First-principles data

When the (100) ordered In<sub>0.8</sub>Ga<sub>0.2</sub>P surface (I-4m2, tetragonal) (8.2 Å thick layer) is calculated with HSE06, the E<sub>vac</sub> − E<sub>CBM</sub> is 3.72 eV.
When the (110) Fe<sub>5</sub>ScTa<sub>4</sub> surface (P4/mmm, tetragonal) (4.3 Å thick layer) is calculated with HSE06, the electronic DOS in a window of about ±0.2 eV centered on the Fermi energy is 0.401 states/eV per atom, the spin polarisation in the vicinity of the Fermi level is -11.82 % and the largest atomic spin magnetic moment is 2.505 Bohr magnetons.